Simulation summary

Q: What does RPBE//r2SCAN+rVV10 give for the reaction GeH2(g) + H* → GeH3* (insertion in a surface bond) at a surface Si atom on hydrogen-covered silicon (110) surface (1.25 nm² cell) (remark: not checked against measurements)?
A: The activation barrier (from the adsorbed state) is 0.26 eV, the transition-state energy (relative to the separated reactants) is -0.10 eV and the reverse barrier is 1.38 eV.

Q: What does rev-vdW-DF2//r2SCAN+rVV10 give for the reaction O-H* + HfCp2Me2 → O-Hf(C5H5)Me2* + CpH (HfCp2Me2 = bis(cyclopentadienyl)dimethylhafnium) on methylated a-SiO$_{2}$ (SiOCH model) with 2.8 Si-CH$_{3}$ and 1.4 OH per nm² (1.45 nm² cell) (remark: r2SCAN+rVV10 missed its lab check on barriers; one patch of a glass that a learned potential made; the slab may have a lower form)?
A: The activation barrier (from the adsorbed state) is 1.15 eV and the transition-state energy (relative to the separated reactants) is 0.48 eV.